DFT results

r2SCAN on r2SCAN+rVV10 geometries predicts that a free-standing (001) slab of tetragonal (P42/nmc) Hf0.5Zr0.5O2 with 6 cation layers (1×2 periodicity, adsorbate-free, plane-by-plane Hf/Zr alternation, hkl relative to a 3.6 × 3.6 × 5.2 Å cell) (remark: not checked against measurements) has a parent bulk phase energy with the monoclinic (P21/c) bulk set to zero of 113.7 meV per cation.